Computed values

With DFT-PBEsol, we obtain for a (10-10)-oriented film of GaZnAu (roughly 12 angstroms thick, using the ordered phase's crystallographic axes, outermost gold atoms replaced by silver) a density of states within about 0.2 eV of the Fermi energy of 0.342 states/eV per atom.

Calculations on a two-dimensional crystal of Zr2S2SeTe [No. 6] (thickness 1 layer) with WC (remark: doubtful) yield a density of states within about 0.2 eV of the Fermi energy of 0.137 states/eV per atom.

Calculations on the (001) face of nickel monosilicide [No. 59] (4.7 Å slab) with DFT-r2SCAN (remark: doubtful) yield a density of states within about 0.2 eV of the Fermi energy of 0.336 states/eV per atom.

Calculations on the (0001) face of titanium [No. 191] (9.3 Å slab) with DFT (LDA) yield a density of states within about 0.2 eV of the Fermi energy of 1.115 states/eV per atom.

With DFT-PBE, we obtain for the (010) face of Cu5Ni [No. 12] (3.8 Å slab) a density of states within about 0.2 eV of the Fermi energy of 0.576 states/eV per atom.

Calculations on ordered Hf0.5Zr0.5Si [No. 11] with optB88-vdW yield a density of states within about 0.2 eV of the Fermi energy of 0.244 states/eV per atom.

With DFT-PBEsol, we obtain for the (110) surface of CuSe [F-43m] (9.6 Å film) a density of states within about 0.2 eV of the Fermi energy of 0.765 states/eV per atom.

Calculations on a (110)-oriented film of VIr (thickness ≈ 8 Å) with DFT (LDA) yield a density of states within about 0.2 eV of the Fermi energy of 1.324 states/eV per atom.